Computed values

tetragonal ZnMnZr2 (P4/mmm, no. 123) by PBEsol+DMFT => largest lasting moment of a d shell in the paramagnet 0.733 μB, largest instantaneous moment of a d shell 2.081 μB, mass enhancement of the quasiparticles 1.385
orthorhombic Au3Co3Mn2 (Pmmm, no. 47) by DFT (r2SCAN) => density of states within about 0.2 eV of the Fermi level 0.452 states/eV per atom, spin polarisation near the Fermi level -44.67 %, shear modulus (Hill average) 59.94 GPa, Young's modulus (Hill average) 157.7 GPa, largest spin moment on one atom 3.943 μB, Poisson's ratio (Hill average) 0.316
Ge5SSe5Te4 (P3m1) by rev-vdW-DF2 => calculated band gap 0.00 eV
tetragonal Ni5PdPtMn (P4/mmm, no. 123) by DFT (PBEsol) => volume 11.8 Å³ per atom
hexagonal Al2Ag3Sr (P6/mmm, no. 191) by AM05 => density of states within about 0.2 eV of the Fermi level 0.478 states/eV per atom
tetragonal In2GaFe3 (P4/mmm, no. 123) by DFT (LDA) (remark: doubtful: it relaxed to a cell whose proportions differ from the given one's by over 8%) => density of states within about 0.2 eV of the Fermi level 1.226 states/eV per atom, spin polarisation near the Fermi level -61.89 %, shear modulus (Hill average) 59.06 GPa, Young's modulus (Hill average) 155.8 GPa, elastic constant C11 202.3 GPa, elastic constant C12 121.4 GPa
fcc Ir (Fm-3m) by GFN1-xTB (tight binding) => longitudinal speed of sound in a polycrystal 4.122 km/s, transverse speed of sound in a polycrystal 2.277 km/s, elastic Debye temperature 304.6 K [experimental value: longitudinal speed of sound 5.444 km/s (298 K, quasi-isotropic), transverse speed of sound 3050 m/s (fcc), Debye temperature 430 K (moderate-temperature value)]
orthorhombic RuTiZrSr3O9 (Amm2, no. 38) by HISS => net moment 0.13 μB per atom
orthorhombic CdCa2O3 (Immm, no. 71), keeping the Ca2MgO3 lattice by DFT (LDA) => shear modulus (Hill average) 86.68 GPa, Young's modulus (Hill average) 225.5 GPa, Poisson's ratio (Hill average) 0.301, longitudinal speed of sound in a polycrystal 7.401 km/s, transverse speed of sound in a polycrystal 3.951 km/s
α-FeBiO3, +5.4% shear, axes [0001] and [11-20] by LC-ωPBE => net moment 0.00 μB per atom [experimental value: FeBiO3 (perovskite): saturation moment per atom 0.01 μB (in a saturating field, 5 K, weak ferromagnetism of canted antiferromagnet, epitaxial film, SQUID magnetometry)]
orthorhombic MgHg3S4 (Amm2, no. 38) by hybrid DFT (HSE06) => lattice constant a 4.160 Å, lattice constant b 8.287 Å, lattice constant c 11.69 Å, density 6.216 g/cm³, mean distance to the nearest neighbour 2.513 Å, shortest distance from Hg to its first shell of neighbours 2.549 Å
orthorhombic Zn6TiY5 (Immm, no. 71) by r²SCAN+D3(BJ) => calculated band gap 0.00 eV
orthorhombic GeSiCSn (I212121, no. 24), +1% [010] uniaxial strain by DFT (PBEsol) => volume 17.8 Å³ per atom
tetragonal AlCuFe (P4/nmm, no. 129), collinear uudd ordering by DFT (PBEsol) => calculated band gap 0.00 eV
orthorhombic YB2C (Pmma, no. 51) by mBEEF (remark: doubtful: it includes the strain energy of another functional's geometry) => energy of formation -0.51 eV per atom
cubic Ni4RhTa (F-43m, no. 216), (111)-plane biaxial strain: +1% by PET-OMat-S (machine-learned potential) => volume 12.4 Å³ per atom